First-principles data

At the r²SCAN level, an O atom (neighbours Ga at 1.97 Å (which has 5 O), In at 2.17 Å (5 O), In at 2.32 Å (5 O), In at 2.33 Å (5 O)) in amorphous In-Ga-Zn oxide (In:Ga:Zn = 2:2:1) (defect-free, quenched sample 6) (remark: not checked against measurements; a learned potential made the glass) shows an initial-state O 1s binding-energy shift (relative to its element's mean in the defect-free film) of 0.25 eV.